According to r²SCAN, V<sub>8</sub>O [I4/mmm, no. 139] has a net spin moment of 0.00 μ_B/atom.

At the r²SCAN level, the (11-22) facet of hexagonal molybdenum monophosphide shows a surface energy γ of 2.23 J m⁻².